Simulation summary

[r2SCAN meta-GGA] Lu2(CN2)3 [R32]: maximum Pockels coefficient r_max = 3.85 pm/V, max. electro-optic FOM (n³r) = 18.8 pm/V, max. EO figure of merit n³r/εr (εr parallel to the field) = 3.71 pm/V